First-principles data

| Crystal | Symmetry | System | Theory | Remark | Result |
|---|---|---|---|---|---|
| hafnon (HfO₄Si) | - | point defect Al_Si, spin state with total moment 1 μB for defect charge 0 and 0 μB for defect charge -1 | DD-r2SCAN | the same atoms are lower as another defect; such values missed their lab check | Franck–Condon relaxation energy in charge state 0 after a vertical transition from charge state -1 1.16 eV; Huang–Rhys factor in charge state 0, starting from the geometry of charge state -1 32; ħω_eff, charge state q = 0, along the 0/-1 configuration coordinate 30 meV; Franck–Condon relaxation energy in charge state -1 after a vertical transition from charge state 0 1.51 eV; Huang–Rhys factor in charge state -1, starting from the geometry of charge state 0 39; ħω_eff, charge state q = -1, along the 0/-1 configuration coordinate 34 meV |
| diamond cubic Si | Fd-3m | Ti on Si's site, net spin 0 μB at charge 0 and 1 μB at charge -1 | DFT (r2SCAN) | one charge would lose its carrier to a band; such values missed their lab check | Franck–Condon relaxation energy in charge state 0 after a vertical transition from charge state -1 0.02 eV; Huang–Rhys factor in charge state 0, starting from the geometry of charge state -1 0.90; ħω_eff, charge state q = 0, along the 0/-1 configuration coordinate 26 meV; Franck–Condon relaxation energy in charge state -1 after a vertical transition from charge state 0 0.02 eV; Huang–Rhys factor in charge state -1, starting from the geometry of charge state 0 0.89; ħω_eff, charge state q = -1, along the 0/-1 configuration coordinate 25 meV |
| baddeleyite-type HfO₂ | - | point defect Sr_Hf, total magnetization (μB): 0 for q = 0, 1 for q = -1, metastable minimum for q = -1 | DD-r2SCAN | one charge is never the lowest (negative U); such values missed their lab check | Franck–Condon relaxation energy in charge state -1 after a vertical transition from charge state 0 4.30 eV |
| monoclinic Ga₂O₃ | - | point defect V_O, O site, CN = 3 (Ga), d_avg = 1.87 Å, M = 1 μB (q = +1), 0 μB (q = 0), metastable at q = +1 | DD-r2SCAN | one charge is never the lowest (negative U); such values missed their lab check | Franck–Condon relaxation energy in charge state +1 after a vertical transition from charge state 0 1.36 eV; Huang–Rhys factor in charge state +1, starting from the geometry of charge state 0 46; ħω_eff, charge state q = +1, along the +1/0 configuration coordinate 25 meV; Franck–Condon relaxation energy in charge state 0 after a vertical transition from charge state +1 1.50 eV; Huang–Rhys factor in charge state 0, starting from the geometry of charge state +1 42; ħω_eff, charge state q = 0, along the +1/0 configuration coordinate 31 meV |
| monoclinic ZrO2 | P21/c | Ca on Zr's site, net spin 0 μB at charge 0 and 1 μB at charge -1 | hybrid DFT (HSE06) | one charge is never the lowest (negative U); from an extrapolated curve; such values missed their lab check | Franck–Condon relaxation energy in charge state 0 after a vertical transition from charge state -1 2.91 eV |
| β-Si3N4 | P63/m | Cd on Si's site, net spin 2 μB at charge 0 and 1 μB at charge -1 | HISS | the spin is unsure; such values missed their lab check | Franck–Condon relaxation energy in charge state 0 after a vertical transition from charge state -1 0.79 eV; Huang–Rhys factor in charge state 0, starting from the geometry of charge state -1 14; ħω_eff, charge state q = 0, along the 0/-1 configuration coordinate 48 meV; Franck–Condon relaxation energy in charge state -1 after a vertical transition from charge state 0 0.92 eV; Huang–Rhys factor in charge state -1, starting from the geometry of charge state 0 15; ħω_eff, charge state q = -1, along the 0/-1 configuration coordinate 53 meV |
| 4H-CSi | P6₃mc, #186 | point defect Re_Si, at the k site of Si, total magnetic moment 2 μ_B for q = +1 and 1 μ_B for q = 0 | hybrid DFT (HSE06) | such values missed their lab check | Franck–Condon relaxation energy in charge state +1 after a vertical transition from charge state 0 0.29 eV; Huang–Rhys factor in charge state +1, starting from the geometry of charge state 0 7.5; ħω_eff, charge state q = +1, along the +1/0 configuration coordinate 30 meV; Franck–Condon relaxation energy in charge state 0 after a vertical transition from charge state +1 0.26 eV; Huang–Rhys factor in charge state 0, starting from the geometry of charge state +1 6.8; ħω_eff, charge state q = 0, along the +1/0 configuration coordinate 28 meV |
| alpha-quartz SiO2 | P3221 | P on Si's site, net spin 0 μB at charge +1 and 1 μB at charge 0 | hybrid DFT (HSE06) | one charge is never the lowest (negative U); such values missed their lab check | Franck–Condon relaxation energy in charge state +1 after a vertical transition from charge state 0 3.77 eV; Huang–Rhys factor in charge state +1, starting from the geometry of charge state 0 89; ħω_eff, charge state q = +1, along the +1/0 configuration coordinate 40 meV; ħω_eff, charge state q = 0, along the +1/0 configuration coordinate 43 meV; FWHM at 0 K of the luminescence from hole capture by a centre of charge 0 0.85 eV |
| GaInO₄Zn | P2/m, #10 | V_In–Li_Zn, cation-ordered model, 6-fold O-coordinated In site, mean neighbour distance 2.19 Å, spin moment 2 μB at charge -2 and 1 μB at charge -3 | HISS | one charge is never the lowest (negative U); the pair isn't bound at some charges; such values missed their lab check | Franck–Condon relaxation energy in charge state -2 after a vertical transition from charge state -3 1.27 eV; Huang–Rhys factor in charge state -2, starting from the geometry of charge state -3 40; ħω_eff, charge state q = -2, along the -2/-3 configuration coordinate 28 meV; Franck–Condon relaxation energy in charge state -3 after a vertical transition from charge state -2 1.38 eV; Huang–Rhys factor in charge state -3, starting from the geometry of charge state -2 38; ħω_eff, charge state q = -3, along the -2/-3 configuration coordinate 33 meV |
| wurtzite AlN | P6₃mc, #186 | point defect V_N, spin state with total moment 0 μB for defect charge -1 and 1 μB for defect charge -2 | DD-r2SCAN | the spin is unsure; a lower electronic state was found; such values missed their lab check | Franck–Condon relaxation energy in charge state -1 after a vertical transition from charge state -2 1.08 eV; Huang–Rhys factor in charge state -1, starting from the geometry of charge state -2 25; ħω_eff, charge state q = -1, along the -1/-2 configuration coordinate 39 meV; Franck–Condon relaxation energy in charge state -2 after a vertical transition from charge state -1 1.07 eV; Huang–Rhys factor in charge state -2, starting from the geometry of charge state -1 25; ħω_eff, charge state q = -2, along the -1/-2 configuration coordinate 37 meV |
| alpha-Al₂O₃ | R-3c, #167 | point defect Oᵢ, spin state with total moment 2 μB for defect charge +2 and 1 μB for defect charge +1 | DFT (r2SCAN) | the same atoms are lower as another defect; the spin is unsure; one charge would lose its carrier to a band; from an extrapolated curve; such values missed their lab check | Franck–Condon relaxation energy in charge state +2 after a vertical transition from charge state +1 0.84 eV; Huang–Rhys factor in charge state +2, starting from the geometry of charge state +1 14 |
| zinc-blende AsGa | - | point defect Niᵢ, total magnetization (μB): 1 for q = +1, 0 for q = 0, metastable minimum for q = 0 | hybrid DFT (HSE06) | such values missed their lab check | Franck–Condon relaxation energy in charge state +1 after a vertical transition from charge state 0 0.23 eV; Franck–Condon relaxation energy in charge state 0 after a vertical transition from charge state +1 0.61 eV |
| wurtzite GaN | - | point defect K_Ga, spin state with total moment 2 μB for defect charge 0 and 1 μB for defect charge -1 | HISS | the spin is unsure; such values missed their lab check | Franck–Condon relaxation energy in charge state 0 after a vertical transition from charge state -1 0.74 eV; Huang–Rhys factor in charge state 0, starting from the geometry of charge state -1 20; ħω_eff, charge state q = 0, along the 0/-1 configuration coordinate 32 meV; Franck–Condon relaxation energy in charge state -1 after a vertical transition from charge state 0 0.77 eV; Huang–Rhys factor in charge state -1, starting from the geometry of charge state 0 20; ħω_eff, charge state q = -1, along the 0/-1 configuration coordinate 35 meV |
| beta-MoSi₂ | - | point defect S_Si | r2SCAN with HSE06 band edges | an unsure finite-size correction; a charge may not be stable; unreliable, as a larger cell changes the relaxation energy greatly; this method missed its lab check on levels | reorganisation energy λ for electron capture by a centre of charge +1 0.19 eV; ⟨ħω⟩ (e⁻ capture, initial q = +1) 21 meV |
| zinc-blende Si₀.₅Ge₀.₅ | - | point defect Znᵢ, ordered-alloy cell, N↑ − N↓ equivalent to 1 μB with defect charge +1 and 0 μB with defect charge 0 | hybrid DFT (HSE06) | such values missed their lab check | Franck–Condon relaxation energy in charge state +1 after a vertical transition from charge state 0 0.02 eV; Huang–Rhys factor in charge state +1, starting from the geometry of charge state 0 0.61; ħω_eff, charge state q = +1, along the +1/0 configuration coordinate 26 meV; Franck–Condon relaxation energy in charge state 0 after a vertical transition from charge state +1 0.02 eV; Huang–Rhys factor in charge state 0, starting from the geometry of charge state +1 0.59; ħω_eff, charge state q = 0, along the +1/0 configuration coordinate 25 meV |
| wurtzite OZn | - | point defect Nᵢ, spin state with total moment 2 μB for defect charge +1 and 1 μB for defect charge 0 | DD-r2SCAN | such values missed their lab check | Franck–Condon relaxation energy in charge state +1 after a vertical transition from charge state 0 1.17 eV; Huang–Rhys factor in charge state +1, starting from the geometry of charge state 0 30; ħω_eff, charge state q = +1, along the +1/0 configuration coordinate 35 meV; ħω_eff, charge state q = 0, along the +1/0 configuration coordinate 38 meV; FWHM at 0 K of the luminescence from hole capture by a centre of charge 0 0.49 eV |